When Au$_{3}$Hf [I4/mmm] is calculated with GGA-PBEsol (remark: without LO-TO splitting), the highest Γ-point phonon frequency is 146 cm-1.
When ordered In$_{0.5}$Al$_{0.5}$BN$_{2}$ [Pm] is calculated with M05, the theoretical band-gap energy is 4.41 eV.